DFT results

[HSE06 hybrid DFT] CsBrF₄ in I4/mcm: calculated smallest valence-to-conduction band separation at the same k-point = 5.50 eV, calculated density = 3.44 g/cc, energy above the convex hull of competing phases = -83 meV atom⁻¹